Within r2SCAN meta-GGA, PrAg2Al3 (space group P6/mmm) is found to have a resistivity ρ at 300 K of 18.6 micro-ohm cm.

Within DFT (PBEsol), Ca4Sc3N5 (space group R-3m) is found to have a resistivity ρ at 300 K of 6.3 micro-ohm cm.

Within r2SCAN meta-GGA, V2CH (space group P3m1) is found to have a resistivity ρ at 300 K of 12.0 micro-ohm cm.

Within DFT (PBEsol), NiRuAl2 (space group P4/mmm) is found to have a resistivity ρ at 300 K of 4.4 micro-ohm cm.

ErNiZnSi2 (space group I-4m2) was studied in r2SCAN meta-GGA, where its resistivity ρ at 300 K equals 11.6 micro-ohm cm.

orthorhombic nickel monosilicide (space group Pnma) was studied in DFT (PBEsol), where its resistivity ρ at 300 K equals 8.7 micro-ohm cm. In experiments on NiSi (Pnma), the resistivity is 14 μΩ cm.

ordered YGa0.5Al2.5 (space group Amm2) was studied in DFT (PBEsol), where its resistivity ρ at 300 K equals 19.1 micro-ohm cm.

Within r2SCAN meta-GGA, VCr2Si6 (space group I4/mmm) is found to have a resistivity ρ at 300 K of 32.8 micro-ohm cm.

Within DFT (PBEsol), ordered MoGa0.75Al4.25 (space group P321) is found to have a resistivity ρ at 300 K of 13.8 micro-ohm cm.

Within r2SCAN meta-GGA, ErNi6Si4 (space group P-6m2) is found to have a resistivity ρ at 300 K of 25.0 micro-ohm cm.

YZn10Al2 (space group Fmmm) was studied in r2SCAN meta-GGA, where its resistivity ρ at 300 K equals 17.9 micro-ohm cm.

Cu3Co3S8 (space group R-3m) was studied in r2SCAN meta-GGA, where its resistivity ρ at 300 K equals 72.7 micro-ohm cm.

Mg11N (space group P-3m1) was studied in r2SCAN meta-GGA, where its resistivity ρ at 300 K equals 11.8 micro-ohm cm.

Li2Ni6RhH9 (space group P-31m) was studied in r2SCAN meta-GGA, where its resistivity ρ at 300 K equals 17.8 micro-ohm cm.

Within r2SCAN meta-GGA, Hf4Si3AsTe4 (space group P-42m) (remark: relaxed again to a c axis 6% longer than its try's) is found to have a resistivity ρ at 300 K of 17.8 micro-ohm cm.

Within DFT (PBEsol), Zr2B2N (space group R-3m) is found to have a resistivity ρ at 300 K of 11.9 micro-ohm cm.